Calculated properties

With r²SCAN+rVV10, we obtain for LaInSe3 (Pnma) a formation energy of -1.51 eV per atom. With r²SCAN+rVV10, we obtain for AlO6Y3 (R-3, no. 148) a formation energy of -3.75 eV per atom. With r²SCAN+rVV10, we obtain for SnSr (Cmcm, no. 63) a formation energy of -0.82 eV per atom. Calculations on LaSbO4 (P21/c) with r²SCAN yield a formation energy of -2.58 eV per atom. With r²SCAN+rVV10, we obtain for AsCe4S3 (I4/mmm, no. 139) a formation energy of -2.20 eV per atom. With r²SCAN, we obtain for Co5Ga4Mn (P4/mmm, no. 123) a formation energy of -0.20 eV per atom. Calculations on Zr3CSb (Cmcm) with r²SCAN yield a formation energy of -0.90 eV per atom. Calculations on orthorhombic CuGeO3 (Pmma) with r²SCAN+U+rVV10 yield a formation energy of -1.45 eV per atom. With r²SCAN, we obtain for Cr3Ir5 (Amm2, no. 38) a formation energy of -0.24 eV per atom. With r²SCANh, we obtain for O47SeSn8Ti16 (Cm, no. 8) a formation energy of -2.74 eV per atom. With r²SCAN, we obtain for Ca15HgAl24O52 (R3m) a formation energy of -3.22 eV per atom. With r²SCAN, we obtain for Sr3(PO4)2 (C2/c) a formation energy of -3.13 eV per atom. Measurements on Sr3(PO4)2 (R-3m) find a formation enthalpy of -987.3 kcal/mol (298 K). Calculations on NiSc2Si (Amm2, no. 38) with r²SCAN+rVV10 yield a formation energy of -0.69 eV per atom. Calculations on CaZnOS (calcium zinc oxysulfide) (P63mc, no. 186) with r²SCAN yield a formation energy of -2.10 eV per atom. Calculations on C3GaNSi3 (Pm, no. 6) with r²SCANh yield a formation energy of -0.42 eV per atom. With r²SCAN, we obtain for Lu7Nb8MoC16 (P-1) a formation energy of -0.63 eV per atom. Calculations on AgC16Ta8Zr16 (P-1, no. 2) (no spin) with r²SCAN yield a formation energy of -0.72 eV per atom. Calculations on In10S21Sn6 (P1, no. 1) with r²SCAN yield a formation energy of -0.66 eV per atom. With r²SCAN, we obtain for ZrNbGe (Pnma) a formation energy of -0.76 eV per atom. Calculations on Al3CuNb2 (R-3m, no. 166) with r²SCAN yield a formation energy of -0.49 eV per atom. With r²SCAN, we obtain for LaMg10Pd2 (Fmmm, no. 69) a formation energy of -0.28 eV per atom. Calculations on Lu7HfW8O32 (C2) with HSE yield a formation energy of -2.70 eV per atom. With r²SCAN, we obtain for Ba3Bi4Pt4 (C2/m, no. 12) a formation energy of -0.77 eV per atom. Calculations on As3NaZn4 (R-3m, no. 166) with r²SCAN yield a formation energy of -0.36 eV per atom.